Computed values

With RPBE-D3//r2SCAN+rVV10, we obtain for CF2 adsorbed on the hydroxylated (10-10) surface of wurtzite ZnO carrying 3.0 terminal OH, 3.0 bridging OH and 3.0 H2O per nm² (coverage 0.75 per nm², reacted: CHF2 (with H from the surface, on O)) (remark: not checked against measurements; other products may be lower) an energy change on reactive adsorption of the gas-phase molecule (negative if exothermic) of -2.73 eV.
Calculations on the Al-for-Hf substitution in a metal-insulator-metal structure of monoclinic HfO2(010) with W(110) contacts and 5.6 nm⁻² of excess O (6-fold O-coordinated site in m-HfO2, 3.0 Å from the electrode's outermost plane at interface 1, 9.4×10¹³ cm⁻²) with HSE06 hybrid DFT (remark: one site in one model; a hybrid's energy for a metal is a doubtful reference; not checked against measurements) yield an E_f(EF = electrode Fermi level) vs. fcc Al and hcp Hf of 1.92 eV.
With r2SCAN meta-GGA, we obtain for an ordered alloy with C on 1 of 8 In sites in InP (F-43m) (neutral In7CP8 cell of symmetry F-43m, in shear on (111) along [11-2], other stresses relaxed) an interatomic distance of the most elongated In-P neighbor pair at 17.5% applied shear strain of 2.743 Å, an interatomic distance of the most elongated In-P neighbor pair at 21% applied shear strain of 2.781 Å, an interatomic distance of the most elongated In-P neighbor pair at 22.8% applied shear strain of 2.798 Å and an interatomic distance of the most elongated In-P neighbor pair at 24.5% applied shear strain of 2.824 Å.
Calculations on Zn0.67Mg0.33O (wurtzite), Sc content 4.17% of cation sites, compensating cation vacancies 2.08% of cation sites (σ = 0, single SQS configuration, Zn29Mg16Sc2O48) with r2SCAN+rVV10 yield an average Z*_Born(O) for directions perpendicular to c of -1.98 e and a Z*33(O), mean, with axis 3 along c of -2.05 e.
With harmonic transition-state theory on RPBE//rev-vdW-DF2, we obtain for the reaction cyclo[C(CH2CH3)(O)CHCHCHCHCH]* → PhEt* + O* on Mo(110) (PhEt: ethylbenzene) a decadic logarithm of the forward rate coefficient in s⁻¹ at 200 °C of 11.1, a decadic logarithm of the forward rate coefficient in s⁻¹ at 300 °C of 11.5, a decadic logarithm of the forward rate coefficient in s⁻¹ at 400 °C of 11.7 and a log10(k_rev/s⁻¹) at 300 °C, per site at unit coverages of -5.8.
With DFT (PBEsol), we obtain for wz-ZnO with a cation-site Mg concentration of 33.3% (no applied stress, one quasirandom Zn32Mg16O48 supercell, single-domain homogeneous reversal by way of the h-BN-type structure) a c-axis spontaneous polarization, half the polarization change on switching of 82.6 μC/cm2.
Calculations on the reaction O-H* + HfCp(OMe)3 → O-Hf(OMe)3* + CpH (HfCp(OMe)3 = (cyclopentadienyl)trimethoxohafnium) on amorphous MoO3 with 4.1 OH per nm² (a model of molybdenum's native oxide) (1.46 nm² cell, gas at 10 Pa) with transition-state theory on optB88-vdW//r2SCAN+rVV10 (remark: r2SCAN+rVV10 missed its lab check on sticking probabilities; includes a rearrangement of the surface; one patch of a glass that a learned potential made; with estimated vibrations) yield a log10 of the site-normalized net reaction rate in s⁻¹ at 150 °C, with competing channels neglected of 3.7, a log10 of the site-normalized net reaction rate in s⁻¹ at 250 °C, with competing channels neglected of 4.1, a log10 of the site-normalized net reaction rate in s⁻¹ at 350 °C, with competing channels neglected of 4.0 and a log10 of the site-normalized net reaction rate in s⁻¹ at 450 °C, with competing channels neglected of 3.3.
With DFT-LDA, we obtain for rutile-phase TiO2 ((110) film strained 50% of the way to the lattice of RhO2, space group Cmm2, the ideal rutile cell's axes a ≤ b) (remark: the same calculation in PBEsol on the r2SCAN+rVV10 structure missed its lab check; its symmetry isn't settled) a high-frequency dielectric constant along a of 7.67, a clamped-ion permittivity along the b axis of 7.67 and a clamped-ion dielectric constant in the c direction of 8.88.